Simulation summary

compound	space group	method	result
Ta5W2	R-3m	r²SCAN	nearest neighbours (Ta–W) 2.72 Å
NiIrGe2	Pmc21	r²SCAN	nearest neighbours (Ni–Ge) 2.36 Å; nearest neighbours (Ir–Ge) 2.43 Å
LaOS	I4/mmm	r²SCAN	nearest neighbours (S–S) 2.10 Å; nearest neighbours (La–O) 2.38 Å
Cs2RbCoF6	Immm	r2SCAN+U	nearest neighbours (Co–F) 1.91 Å; nearest neighbours (Rb–F) 2.67 Å; nearest neighbours (Cs–F) 3.25 Å
ScInTe2	R-3m	r2SCAN+rVV10	nearest neighbours (Sc–Te) 2.94 Å; nearest neighbours (In–Te) 3.32 Å
Sr2PaVS6	P21/c	r²SCAN	nearest neighbours (V–S) 2.43 Å; nearest neighbours (Pa–S) 2.61 Å; nearest neighbours (Sr–S) 3.00 Å
epsilon′-Mg54Ag17	-	r²SCAN	nearest neighbours (Mg–Ag) 2.62 Å
RbNdHgTe3	Cmcm	r2SCAN+rVV10	nearest neighbours (Hg–Te) 2.80 Å; nearest neighbours (Nd–Te) 3.19 Å; nearest neighbours (Rb–Te) 3.66 Å
Ba4CaZn5	P4/mmm	r²SCAN	nearest neighbours (Zn–Zn) 2.84 Å; nearest neighbours (Ca–Zn) 3.17 Å; nearest neighbours (Ba–Zn) 3.51 Å
MgHfTeO6	P-31c	r²SCAN	nearest neighbours (Te–O) 1.93 Å; nearest neighbours (Hf–O) 2.09 Å; nearest neighbours (Mg–O) 2.19 Å
K3CeAc2Se6	C2/m	r2SCAN+rVV10	nearest neighbours (Ce–Se) 3.01 Å; nearest neighbours (Ac–Se) 3.11 Å; nearest neighbours (K–Se) 3.32 Å
C4H16Mo4N2O14	P-1	r2SCAN+U+rVV10	nearest neighbours (H–O) 0.98 Å; nearest neighbours (N–H) 1.03 Å; nearest neighbours (H–C) 1.09 Å; nearest neighbours (Mo–O) 1.69 Å